First-principles data

Formula, Symmetry, Method, Formation energy [eV/atom]
Ga8C, "Fmm2, #42", r2SCAN meta-GGA, 0.03
ZnGaF3, "R-3c, #167", r2SCAN meta-GGA, -2.14
Nb2N3, Fddd, r2SCAN meta-GGA, -1.03
Na3AgCd2Bi2O, "Immm, #71", r2SCAN meta-GGA, -0.51